a free-standing (111) film of 5 cation layers cut from polar orthorhombic (Pca21) HfO2, polar axis c, with 1 × (O replaced by N on the positive face and O replaced by F on the negative face) per 45 Å² cell
functional: r²SCAN on r²SCAN+rVV10 geometries
remark: not checked against measurements
energy change from the bare film (per pair of charges put on the faces, taking up HF and NH3 and giving off H2O, negative if favorable): -0.032 eV
vacuum level at the polarization's positive face minus that at its negative face: -0.30 eV

freestanding (001)-oriented tetragonal Hf0.5Zr0.5O2 (P42/nmc) thin film with a thickness of 6 cation layers, 4 H2O adsorbed on each side of the slab per 26 Å² cell, Hf and Zr on alternating planes, indexed to a 3.6 × 3.6 × 5.2 Å bulk cell
functional: r²SCAN on r²SCAN+rVV10 geometries
remark: the same calculation in r2SCAN+rVV10 missed its lab check; the bare film is only metastable; it may have no barrier to the lower form; only metastable
energy change from the bare film (per H2O taken up, negative if favorable): -0.884 eV

a free-standing (100) film of 6 cation layers cut from polar orthorhombic (Pca21) ZrO2, polar axis c, with 4 H2O taken up on each face per 26 Å² cell
functional: one-shot HSE06 on r²SCAN+rVV10 orbitals and geometries
remark: the same calculation in r2SCAN+rVV10 missed its lab check; the bare film is only metastable
energy change from the bare film (per H2O taken up, negative if favorable): -0.820 eV

a free-standing (0001) film of 6 cation layers cut from wurtzite (P63mc) ZnO, 2×2 cell, with 1 × (O²⁻ added on the positive face and O²⁻ taken off on the negative face) per 36 Å² cell
functional: r²SCAN+rVV10
remark: not checked against measurements; unsure, as the film's gap is nearly or fully closed in r2SCAN+rVV10; the bare film is only metastable
energy change from the bare film (per pair of charges put on the faces, negative if favorable): -0.958 eV